zero-bias MIM junction of FE Hf<sub>0.5</sub>Zr<sub>0.5</sub>O<sub>2</sub>(001) (Pca2_1) with W(110) on both sides, 8 cation planes thick, ordered alloy, bcc W strained to fit the film, abrupt single-domain model, polarization counted from cubic fluorite, with 1/2 N added for each outermost cation at its top interface, polarized away from the top interface / r2SCAN+rVV10 (remark: not checked against measurements) / P<sub>z</sub>(film center)/P<sub>z</sub>(bulk) 104 %
zero-bias MIM junction of FE Hf<sub>0.5</sub>Zr<sub>0.5</sub>O<sub>2</sub>(001) (Pca2_1) with Mo(110) on both sides, 8 cation planes thick, ordered alloy, bcc Mo strained to fit the film, abrupt single-domain model, polarization counted from cubic fluorite, with 1/2 O added for each outermost cation at its top interface, polarized toward the top interface / r2SCAN+rVV10 (remark: not checked against measurements) / P<sub>z</sub>(film center)/P<sub>z</sub>(bulk) 99 %